Simulation summary

Q: What does DFT (r2SCAN) give for marcasite-type osmium ditelluride (calculated at 600 K)?
A: The cubic forces at classical thermal displacements percent of harmonic is 16, the four phonon percent of heat carrying phonons scattering is 10 and the tunnelling percent of conductivity is 0.00.

Task: estimate the r2SCAN+rVV10 result for Na6CaI8 (space group Fm-3m) (at 300 K).
Answer: cubic forces at classical thermal displacements percent of harmonic 30, four phonon percent of heat carrying phonons scattering 18 and tunnelling percent of conductivity 14